We ran RPBE on r²SCAN geometries on platinum on the vanadium site in vanadium nitride (V2N) (P-31m) (remark: not checked against measurements) and found that its dissolution energy of Pt with elemental bulk Pt and V as reference states is 2.98 eV. We ran optB86b-vdW on r²SCAN geometries on rhodium on the silicon site in titanium silicide (TiSi) (Pnma) (remark: not checked against measurements) and found that its dissolution energy of Rh with elemental bulk Rh and Si as reference states is 0.99 eV. We ran optB86b-vdW on r²SCAN geometries on rhenium on the aluminum site in OsAl intermetallic (Pm-3m) (Δμi ≤ 0 and vacancy E_f ≥ 0 as the only bounds on the rich limits, no limits from other compounds) (remark: not checked against measurements) and found that its dissolution energy of Re from bulk Re (Os-rich) is 0.27 eV and its dissolution energy of Re from bulk Re (Al-rich) is 1.01 eV. When one Kr atom in SnO2 glass (lowest-energy site in one cell, centered 2 Å from the nearest atom of the pristine glass, shortest contact Kr–O 2.74 Å) is calculated with rev-vdW-DF2 on r²SCAN+rVV10 geometries (remark: not checked against measurements; a learned potential made the glass; bonds of the glass change), the solution energy (relative to the free gas, negative if bound) is 2.59 eV. When one S atom captured by the Ti monovacancy in titanium carbide (TiC) (Fm-3m) (S in a Ti vacancy surrounded by 5 Ti and 6 C, C host atoms displaced from ideal sites, vacancy creation included, S supplied by H2S decomposition to H2, removed Ti to pure Ti) is calculated with PBEsol on rescaled r²SCAN geometries (remark: not checked against measurements), the E_sol (no ZPE) is 5.36 eV and the E_sol incl. r2SCAN ZPE is 5.30 eV. When Mo interstitial in a-Al2SiO5 (charge state +2, EF at midgap, averaged over the lowest-energy site of each cell) is calculated with HSE06 on r²SCAN geometries (remark: not checked against measurements; a learned potential made the glass), the solution energy (atomic Mo reference) is -3.42 eV. When Ni interstitial in a-MgSiO3 (charge state -1, EF at midgap, averaged over the lowest-energy site of each cell) is calculated with DFT (r2SCAN) (remark: not checked against measurements; a learned potential made the glass), the solution energy with respect to elemental bulk Ni is 3.38 eV and the solution energy (atomic Ni reference) is -1.21 eV. When one H atom captured by the Si monovacancy in tungsten silicide (WSi2) (I4/mmm) (H adjacent to 1 W and 4 Si, including the cost of creating the Si vacancy, relative to gas-phase H2 and pure silicon) is calculated with RPBE on rescaled r²SCAN geometries (remark: not checked against measurements; vacancy energies converge slowly with the cell's size in this crystal), the E_sol (no ZPE) is 1.67 eV and the E_sol incl. r2SCAN ZPE is 1.69 eV. We ran RPBE on r²SCAN geometries on an antimony interstitial in tantalum nitride (Ta5N6) (P63/mcm) (remark: not checked against measurements; it pushes an atom of Ta off its site) and found that its Sb defect formation energy (reference: elemental bulk Sb) is 7.09 eV. When rhodium on the carbon site in tungsten carbide (WC) (P-6m2) (Δμi ≤ 0 and vacancy E_f ≥ 0 as the only bounds on the rich limits, no limits from other compounds) is calculated with PBEsol on r²SCAN geometries (remark: not checked against measurements), the dissolution energy of Rh from bulk Rh (W-rich) is 7.08 eV and the dissolution energy of Rh from bulk Rh (C-rich) is 7.57 eV. When molybdenum on the aluminum site in ScAl intermetallic (Pm-3m) is calculated with optB86b-vdW on r²SCAN geometries (remark: not checked against measurements), the dissolution energy of Mo with elemental bulk Mo and Al as reference states is 0.14 eV. When one triplet O2 molecule in ZrO2 glass (lowest-energy site in one cell, centered 1.92 Å from the nearest atom of the pristine glass, shortest contact O–Zr 2.37 Å) is calculated with r²SCAN+rVV10 (remark: not checked against measurements; a learned potential made the glass; the search can miss sites where the gas takes an electron or reacts), the solution energy (relative to the free gas, negative if bound) is 0.79 eV and the zero-point energy correction to the solution energy is 0.06 eV. When an extra W atom in organosilicate glass (SiCOH) with two methyl groups to three Si (charge +2, Fermi level at mid-gap, mean over cells' lowest sites) is calculated with PBEsol on r²SCAN geometries (remark: not checked against measurements; the glass is a bond-switching model), the solution energy with respect to elemental bulk W is 7.60 eV and the solution energy (atomic W reference) is -1.54 eV. We ran PBEsol on r²SCAN geometries on an extra In atom in amorphous Ta3N5 (charge +3, Fermi level at mid-gap, mean over cells' lowest sites) (remark: not checked against measurements; a learned potential made the glass) and found that its solution energy with respect to elemental bulk In is -1.31 eV and its solution energy (atomic In reference) is -4.04 eV. When iridium on the aluminum site in PtAl2 intermetallic (Fm-3m) (Δμi ≤ 0 and vacancy E_f ≥ 0 as the only bounds on the rich limits, no limits from other compounds) is calculated with RPBE on r²SCAN geometries (remark: not checked against measurements), the dissolution energy of Ir from bulk Ir (Pt-rich) is 0.29 eV and the dissolution energy of Ir from bulk Ir (Al-rich) is 1.61 eV. When Rh interstitial in a-La2O3 (charge state +1, EF at midgap, averaged over the lowest-energy site of each cell) is calculated with HSE06 on r²SCAN geometries (remark: not checked against measurements; a learned potential made the glass; the glass settled further in some cells), the solution energy (atomic Rh reference) is -3.83 eV. We ran DFT (r2SCAN) on a gold interstitial in zirconium silicide (ZrSi2) (Cmcm) (remark: not checked against measurements) and found that its Au defect formation energy (reference: elemental bulk Au) is 1.91 eV. We ran RPBE on r²SCAN geometries on Cd on Zr's site in ZrC (Fm-3m) (remark: not checked against measurements) and found that its dissolution energy of Cd with elemental bulk Cd and Zr as reference states is 6.78 eV. We ran RPBE on rescaled r²SCAN geometries on one Br atom captured by the N monovacancy in zirconium nitride (ZrN) (Fm-3m) (Br adjacent to 6 Zr and 12 N, including the cost of creating the N vacancy, relative to gas-phase Br2 and pure nitrogen) (remark: not checked against measurements) and found that its E_sol (no ZPE) is 6.02 eV and its E_sol incl. r2SCAN ZPE is 6.06 eV. We ran optB86b-vdW on r²SCAN geometries on V on Ni's site in NiSi (Pnma) (remark: not checked against measurements) and found that its dissolution energy of V with elemental bulk V and Ni as reference states is 1.19 eV. We ran PBEsol on r²SCAN geometries on Pt on Si's site in NiSi2 (Fm-3m) (remark: not checked against measurements; may not be converged with the cell's size) and found that its dissolution energy of Pt with elemental bulk Pt and Si as reference states is -0.98 eV. We ran RPBE on r²SCAN geometries on platinum on the tantalum site in tantalum nitride (TaN) (P-6m2) (Δμi ≤ 0 and vacancy E_f ≥ 0 as the only bounds on the rich limits, no limits from other compounds) (remark: not checked against measurements) and found that its dissolution energy of Pt from bulk Pt (Ta-rich) is 4.39 eV and its dissolution energy of Pt from bulk Pt (N-rich) is 2.50 eV. When an extra Ta atom in organosilicate glass (SiCOH) with two methyl groups to three Si (charge 0, mean over cells' lowest sites) is calculated with DFT (r2SCAN) (remark: not checked against measurements; the glass is a bond-switching model), the solution energy with respect to elemental bulk Ta is 3.97 eV and the solution energy (atomic Ta reference) is -3.95 eV. We ran PBE0-D3(BJ) on r²SCAN+rVV10 geometries on one Ne atom in ZnSnO3 glass (lowest-energy site in one cell, centered 2.23 Å from the nearest atom of the pristine glass, shortest contact Ne–O 2.47 Å) (remark: not checked against measurements; a learned potential made the glass; a lower site may be missing) and found that its solution energy (relative to the free gas, negative if bound) is 0.72 eV. When vanadium on the titanium site in titanium silicide (Ti5Si3) (P63/mcm) (lowest of the nonequivalent sites, elemental-reference or zero-vacancy-energy bounds for the rich limits, equilibrium with other compounds disregarded) is calculated with PBEsol on r²SCAN geometries (remark: not checked against measurements), the dissolution energy of V from bulk V (Ti-rich) is 0.08 eV and the dissolution energy of V from bulk V (Si-rich) is -1.26 eV. We ran DFT (r2SCAN) on a molybdenum interstitial in tantalum nitride (Ta2N) (P-31m) (remark: not checked against measurements) and found that its Mo defect formation energy (reference: elemental bulk Mo) is 7.23 eV. When an extra K atom in amorphous Ru70Ta30 (relaxed from the largest voids, mean over sites) is calculated with PBEsol on r²SCAN geometries (remark: not checked against measurements; a learned potential made the glass), the solution energy with respect to elemental bulk K is 5.14 eV. We ran DFT (r2SCAN) on Zn interstitial in a-Ni60Nb40 (relaxed from the largest voids, site-averaged) (remark: not checked against measurements; a learned potential made the glass) and found that its solution energy with respect to elemental bulk Zn is 0.42 eV and its saddle-point solution energy of the lowest-barrier hop vs. bulk Zn is 1.65 eV. When one additional Ir atom in an amorphous SiOₓ network with x = 1.5 (charge state +3, EF at midgap, averaged over the lowest-energy site of each cell) is calculated with DD-PBE0 on r²SCAN geometries (remark: not checked against measurements; the glass is a bond-switching model), the solution energy (atomic Ir reference) is 0.46 eV. We ran PBE0-D3(BJ) on r²SCAN+rVV10 geometries on one Kr atom in amorphous Ga2O3 (at one cell's lowest site, centred 2.22 Å from the nearest atom of the undisturbed glass, closest contact Kr to O 2.75 Å) (remark: not checked against measurements; a learned potential made the glass) and found that its solution energy (relative to the free gas, negative if bound) is 1.53 eV. When Zr interstitial in a-HfO2 (charge state +3, EF at midgap, averaged over the lowest-energy site of each cell) is calculated with DFT (r2SCAN) (remark: not checked against measurements; a learned potential made the glass; charge or spin leaves the guest in some cells), the solution energy with respect to elemental bulk Zr is -2.90 eV and the solution energy (atomic Zr reference) is -8.56 eV. When vanadium on the rhodium site in rhodium silicide (RhSi) (Pnma) (Δμi ≤ 0 and vacancy E_f ≥ 0 as the only bounds on the rich limits, no limits from other compounds) is calculated with optB86b-vdW on r²SCAN geometries (remark: not checked against measurements), the dissolution energy of V from bulk V (Rh-rich) is 1.48 eV and the dissolution energy of V from bulk V (Si-rich) is -0.09 eV.